Calculated properties

r²SCAN+rVV10 gives orthorhombic Mo₂W₂NbTa (Aem2, no. 39) (superlattice with 2/2 periodicity) (remark: doubtful: it includes the strain energy of another functional's geometry) a ΔHf of -0.05 eV/atom.
GGA-PBE predicts that TaNb2N3 (Cm) has an electronic density of states near the Fermi level (within about 0.4 eV) of 0.105 states/eV per atom.